Calculated properties

The recoil ejection of Al from the surface of bare α-Al2O3(1-102) (kick along the outward normal to the Al atom, which has 5 Al-O bonds to the surface and lies 0.41 Å below the highest atom, 1.22 nm² cell at 0 K, one trajectory after a recoil of 19.8 eV) was studied in r2SCAN molecular dynamics, where its atomic-sphere magnetic moment of the Al at t = 42.14 fs equals 0.01 μB, its atomic-sphere magnetic moment of the Al at t = 51.17 fs equals 0.01 μB, its atomic-sphere magnetic moment of the Al at t = 61.05 fs equals 0.01 μB, its atomic-sphere magnetic moment of the Al at t = 71.77 fs equals 0.00 μB and its atomic-sphere magnetic moment of the Al at t = 83.26 fs equals 0.02 μB.